diamond cubic Si (space group No. 227), Ge in an interstitial position, charge +1, spin 1/2, about C3v symmetry, nucleus: Si with 4 Si at 2.35 to 2.38 Å, 5.09 Å from the atom with the most spin by DFT-HSE06 (remark: this charge is never the stable one; probably depends on the cell's size) → Voronoi atomic spin population ρ 0.032 electrons, atomic s spin population ρs (PAW sphere) 0.003 electrons, site-projected net spin of p character (PAW sphere) 0.011 electrons
amorphous Ga2O3, O atom (bonded to 3 Ga; 2.66 Å from the defect) at an O vacancy holding two H (charge 0; as two H on metals; the missing O was bonded to 3 Ga; nearest metals Ga at 1.7 Å, Ga at 1.9 Å, Ga at 2.1 Å, Ga at 2.9 Å and Ga at 3.2 Å) by HSE06 on r2SCAN geometries (remark: such values missed their lab check; a learned potential made the glass) → oxygen-17 quadrupolar coupling C_Q 4.01 MHz
Sn_Ga with added H near the a-Al₂O₃/a-InGaZnO₄ interface, 2.5 Å into the a-InGaZnO₄ from interface 1 by DFT-HSE06 (remark: one site in one model) → net spin moment, q = 0 0.00 μB
m-HfO₂, F in an interstitial position adjacent to H in an interstitial position, charge -1, spin 1/2, about C1 symmetry, nucleus: Hf with 7 O at 2.08 to 2.27 Å and 1 H at 2.42 Å, with the most spin by r2SCAN on HSE06 geometries (remark: this charge is never the stable one) → Voronoi atomic spin population ρ 0.301 electrons
Al (space group No. 225), cleavage on the (110) plane, interlayer spacing 1.41 Å at the cleavage plane by r2SCAN+rVV10 on r2SCAN geometries (remark: not checked against measurements) → relaxed work of separation W_sep in the 1×1 surface cell (both surfaces combined) 2.61 J/m^2, ideal work of separation W_sep to create two unrelaxed surfaces 2.64 J/m^2, maximum traction under rigid separation (estimated at the r2SCAN peak-traction opening) 14.4 GPa
surface reaction CH₃NH_ads → CH₃N_ads + H_ads on CoSi(100), Co/Si termination by optB88-vdW//rev-vdW-DF2 (remark: not checked against measurements) → reaction energy relative to isolated adsorbed species, without coadsorbate interactions 0.46 eV
interstitial oxygen in an m-HfO₂(010) stack contacted on both sides by W(110) electrodes, interface 1, 1.7 Å from the electrode's surface plane, 9.4×10¹³ /cm² by DFT-PBEsol (remark: one site in one model) → change in the electrode's Bader electron count caused by the defect -0.88, Bader charge on O -1.27 e
antipolar Pbca-Hf₀.₅Zr₀.₅O₂ with 6.25% of the host cations replaced by scandium and 1.56% of the oxygen sites left vacant to compensate, film constrained in plane to the (111) net of the polar phase, biaxially strained by -2%, own lowest-energy orientation, alloy modeled by one Hf₁₅Zr₁₅Sc₂O₆₃ SQS by DFT-r2SCAN (remark: not checked against measurements) → ΔE relative to the polar Pca2_1 film -14.9 meV per formula unit
Al₂O₃ on the cation-terminated In₀.₅Ga₀.₅As(001) surface, Al atom (bonded to 4 O at 1.85 to 1.92 Å; 2.0 Å from the defect's centre; 4.6 Å into the amorphous Al2O3 from the interface) at an O vacancy (charge 0; 4.5 Å into the amorphous Al2O3 from the interface) in a stack by r2SCAN ΔSCF on HSE06 geometries (remark: atoms' shifts narrowly missed their lab check; one small model of the interface; the alloy is an ordered stand-in; the frozen core made Al's shifts 12% off in test molecules) → Al 2p core-level shift (CLS) referenced to the same atom in the defect-free cell -0.56 eV
polar o-HfO₂ with 18.8% of the cations replaced by In and 4.69% of the O sites left vacant as compensation, zero pressure, single Hf₂₆In₆O₆₁ SQS realization, uniform (no nucleation or domain walls) switching through the tetragonal phase by r2SCAN+rVV10 (remark: not checked against measurements; the tetragonal structure is distorted; the reversed state isn't stable) → barrier for reaching the tetragonal structure 20.7 meV per formula unit
amorphous In-Zn-O with In:Zn = 1:5, 78 O atoms, defect-free, melt-quenched sample 2 by LAK on r2SCAN geometries (remark: such values missed their lab check; a learned potential made the glass) → all-site mean magnitude of C_Q (e²qQ/h) for ¹⁷O 2.22 MHz, average magnitude of C_Q(¹⁷O) for the 73 O atoms bonded to 4 metals 2.21 MHz, average magnitude of C_Q(¹⁷O) for the 4 O atoms bonded to 5 metals 1.89 MHz
the reaction PO* → O* + P* on Al/Rh-terminated RhAl(110) by harmonic transition-state theory on optB88-vdW//rev-vdW-DF2 (remark: the same calculation in rev-vdW-DF2 missed its lab check on barriers) → 200 °C forward rate constant, log10(k/s⁻¹) 7.1, 300 °C forward rate constant, log10(k/s⁻¹) 8.1, 400 °C forward rate constant, log10(k/s⁻¹) 8.9, 300 °C reverse rate constant per site at unit coverages, log10(k/s⁻¹) 7.2
dissociative electron ionisation of isolated VO(NH₂)₂ (products: VO(NH₂), NH₂⁺, 2 e⁻) by B2GP-PLYP-D3(BJ)//ωB97X-D3(BJ) (remark: not checked against measurements) → thermochemical threshold Eth(0 K) 15.35 eV
amorphous SiO2 with 4.1 OH per nm², Hf(NO3)4 adsorbed on a full inhibitor layer of acetic acid (bound by AcOH + OH* → C2H3O2* + H2O; 3.4 per nm²), less one molecule per cell,, 1.45 nm² cell, gas at 10 Pa by transition-state theory on rev-vdW-DF2//r2SCAN+rVV10 (remark: not checked against measurements; one patch of a glass that a learned potential made; the slab has a lower form; with estimated vibrations) → base-10 logarithm of the equilibrium fractional coverage of the intact adsorbate at 250 °C, without reactions -4.4
WF + O⁻ channel of DEA to gaseous WOF by B2GP-PLYP-D3(BJ)//ωB97X-D3(BJ) (remark: not checked against measurements) → thermochemical threshold Eth(0 K) 6.58 eV
surface reaction CH₃NH_ads → CH₂NH_ads + H_ads on NiSi(111), Ni/Si termination by r2SCAN+rVV10//rev-vdW-DF2 (remark: the same calculation in rev-vdW-DF2 missed its lab check; the barrier may be too low, as DFT didn't follow the whole path) → activation energy from the adsorbed reactant 0.98 eV